Calculated properties

- layered α-LiAlO2, (11-20) facet, 7.0 Å film: PBE surface energy 2.01 J/m²
- rock-salt TiN, (001) facet, 10.6 Å film: PBEsol (remark: doubtful: it includes the strain energy of another functional's geometry) surface energy 1.57 J/m²
- SrNi2Ge2 [#139], (101) facet, 7.7 Å film: PBEsol surface energy 1.14 J/m²
- monoclinic ZnWO4, (010) facet, 17.5 Å film: PBE surface energy 0.25 J/m²
- Zr3Ru3VSi2 [P-62m], (10-10) surface, 22.9 Å film: MACE-MPA-0 (machine-learned potential) surface energy 2.37 J/m²
- cubic BP, (110) facet, 16.0 Å film: PBEsol+D3 (remark: doubtful: it includes the strain energy of another functional's geometry) surface energy 2.47 J/m²
- monoclinic Ga2S3 [Cc], (010) surface, 9.6 Å film: PBEsol surface energy 0.50 J/m²
- Ruddlesden-Popper Ba2PbO4 [I4/mmm], (001) surface, 6.6 Å film: PBEsol surface energy 0.61 J/m²
- D019 Ni3Sn, (0001) facet, 10.5 Å film: r²SCAN (remark: doubtful: it includes the strain energy of another functional's geometry) surface energy 1.54 J/m²
- rutile-type IrO2, (001) facet, 8.0 Å film: PET-OMat-S (machine-learned potential) surface energy 2.29 J/m²
- ZrTiO4 [#51], (100) facet, 7.8 Å film: SevenNet-l3i5+D3(BJ) (machine-learned potential) surface energy 0.94 J/m²
- beta-SbO2, (001) facet, 9.1 Å film: MACE-MPA-0 (machine-learned potential) surface energy 1.20 J/m²
- ZrTi3N4 [#12], (010) facet, 4.6 Å film: PET-OMAD-S (machine-learned potential) surface energy 3.02 J/m²
- EuGe2-type CaSi2, (11-20) facet, 5.8 Å film: PBE surface energy 0.81 J/m²
- fcc La, (001) facet, 5.1 Å film: CHGNet 0.3.0 (machine-learned potential) surface energy 0.52 J/m²
- BaCoMnGe2 [Fdd2], (010) surface, 8.0 Å film: PBE (remark: doubtful) surface energy 0.99 J/m²
- WMoC [#18], (010) facet, 7.8 Å film: PBE surface energy 3.27 J/m²
- beta-FeB [#62], (001) facet, 8.0 Å film: PBEsol (remark: doubtful: it includes the strain energy of another functional's geometry) surface energy 3.68 J/m²
- Ge2SiC [#156], (11-20) facet, 9.0 Å film: PET-MAD-S 1.6 (machine-learned potential) surface energy 0.84 J/m²
- rutile CrO2 [#136], (100) facet, 4.4 Å film: LDA (remark: doubtful: it includes the strain energy of another functional's geometry) surface energy 1.44 J/m²
- MgCuO2 [#31], (100) facet, 5.0 Å film: PBEsol surface energy 1.09 J/m²
- wurtzite AlAs [P63mc], (10-10) surface, 14.0 Å film: PBE+D3(BJ) (remark: doubtful: it includes the strain energy of another functional's geometry) surface energy 0.86 J/m²
- Ti2Ga [#194], (10-10) facet, 7.8 Å film: PBEsol surface energy 2.34 J/m²
- PtNiTe2 [#164], (10-10) facet, 7.2 Å film: MACE-MPA-0 (machine-learned potential) surface energy 0.27 J/m²
- BaRhAgAs2 [#119], (100) facet, 8.9 Å film: PBEsol (remark: doubtful: it includes the strain energy of another functional's geometry) surface energy 0.58 J/m²
- ZrHfN2 [P4/mmm], (110) surface, 4.5 Å film: PBEsol surface energy 1.71 J/m²
- FeS [Pnma], (001) surface, 11.1 Å film: PBE (remark: doubtful) surface energy 0.41 J/m²
- Nb2AsP [Imm2], (010) surface, 3.4 Å film: PW91 (remark: doubtful: it includes the strain energy of another functional's geometry) surface energy 1.79 J/m²
- Pb3Se2Te [#71], (100) facet, 8.9 Å film: LAK (remark: doubtful: it includes the strain energy of another functional's geometry) surface energy 0.21 J/m²
- fcc Ir [#225], (001) facet, 9.6 Å film: PBEsol surface energy 3.25 J/m²
- rock-salt CdS [Fm-3m], (001) surface, 8.1 Å film: LAK (remark: doubtful: it includes the strain energy of another functional's geometry) surface energy 0.32 J/m²
- corundum-type In2O3 [R-3c], (0001) surface, 4.9 Å film: PBE+D3(BJ) surface energy 1.36 J/m²